1. orthorhombic ordered In₀.₂Ga₀.₈Sb₀.₄As₀.₆ (Imm2, no. 44): hybrid DFT (HSE06) calculated lowest direct bandgap 0.428 eV
2. orthorhombic Cu₄Y₃As₄ (Immm, no. 71): DFT (PBEsol) volume per atom 17.7 A^3/atom
3. C20H20S2 (P-1), at 2 GPa: rMGGAC (remark: doubtful) m_h* (harmonic average over directions) 2.078 m0
4. trigonal ZnHgCd₄Se₆ (P3m1, no. 156): B3LYP calculated E_gap 1.40 eV